formula  system  theory  remark  result
CoSi2-on-CoSi2(110) thermal ALD (Co/Si-terminated starting surface, CoCl2 pulse then SiH3N(CH3)2 pulse)  doses: 10 Pa for 2 s then 100 Pa for 10 s, with 5 s purges  a mean-field microkinetic model on rev-vdW-DF2 (worse than guessing on published processes)  this model missed its lab check; growth may be false or begin too cold, as the functionals may put it too far downhill; growth from the precursor alone may be false; some by-products' volatility is assumed; saturation is unsure, as dense layers rebuild the surface; self-limited growth, with solid C favoured; the amount may depend on the film's assumed reach; growth may be false, as a reactant would probably just condense  net Co deposition per ALD cycle at 200 °C 15 atoms/nm²; net Si deposition per ALD cycle at 200 °C 30 atoms/nm²
thermal ALD of Co on Co(0001) from Co(Me-amd)2, then O2  doses: 10 Pa for 2 s then 100 Pa for 10 s, with 5 s purges, Me-amd: N,N'-dimethylacetamidinate  a mean-field microkinetic model on optB88-vdW//rev-vdW-DF2 (worse than guessing on published processes)  this model missed its lab check; the growth of metal is probably false, as such processes give oxides; the model has no sink for the precursor's carbon, so any that stays limits growth; saturation is unsure, as dense layers rebuild the surface; no growth of Co, with solid Co3O4 favoured; that may be false, as this functional puts deposition too far uphill  net Co deposition per ALD cycle at 100 °C 0.00 atoms/nm²; net Co deposition per ALD cycle at 200 °C 0.00 atoms/nm²